First-principles data

Calculations on the (100) surface of CrB-type CaSi (Cmcm) (9.0 Å film) with DFT-r2SCAN (remark: doubtful: it includes the strain energy of another functional's geometry) yield a surface energy γ of 1.12 J/m². With DFT-PBEsol, we obtain for neutral carbon at an interstitial site (C<sub>i</sub>) in A15 Mo<sub>3</sub>Al (Pm-3n, no. 223) (Mo-rich case, periodic cell with 32 atoms) a formation enthalpy of 2.64 eV. With MACE-MPA-0 (machine-learned potential), we obtain for SnGe2Si5 (Pm) a heat of formation of 0.06 eV/atom. Calculations on C1 Fe8 N1 (Fm-3m, no. 225) with MACE-MPA-0 (machine-learned potential) yield a transverse acoustic velocity v<sub>T</sub> in polycrystalline form of 3.632 km s⁻¹ and a Θ<sub>D</sub> (elastic) of 548.5 K. With DFT-PBEsol, we obtain for Sc2MgO4 (Fd-3m) an atomic volume of 11.9 A^3/atom. Calculations on an atomically thin sheet of S1 Se1 Sn1 (P2<sub>1</sub>/m, no. 11) (1 monolayer) with PBE+D3(BJ) yield an orientationally averaged effective hole mass (harmonic average) of 0.495 m_e. Calculations on the rock-salt silver chloride (001) surface (16.3 Å thick) with PBE0@PBE yield an EA of 3.81 eV. When AgCl (Fm-3m) is measured, the electron affinity is 3 eV. Calculations on arsenic incorporated on the sulfur sublattice (AsS) in Ba1 S1 Se1 (Cc, no. 9) (1 in every 8 substituted) with DFT-PBEsol (remark: doubtful: it includes the strain energy of another functional's geometry) yield a substitution energy E<sub>sub</sub> of 1.60 eV. With DFT-PBEsol, we obtain for the As4 Hf1 Mo1 (010) surface (Cm, no. 8) (10.1 Å thick) a surface energy γ of 1.65 J/m². With PBE+D3, we obtain for selenium incorporated on the antimony sublattice (SeSb) in Li1 Sb1 Sr1 (Pnma, no. 62) (1 in every 8 substituted) (remark: doubtful: it includes the strain energy of another functional's geometry) a substitution energy E<sub>sub</sub> of -0.34 eV. Calculations on Hg1 Pt2 Te3 (P-3m1, no. 164) with optB88-vdW yield a heat of formation of -0.33 eV/atom. Calculations on the hcp cadmium (0001) surface (P6<sub>3</sub>/mmc, no. 194) (7.9 Å thick) with DFT-PBE (remark: doubtful: the k-mesh, or the interpolation on it, may be too coarse) yield a density of states N(E) averaged over approximately E<sub>F</sub> ± 0.2 eV of 0.386 states/eV per atom.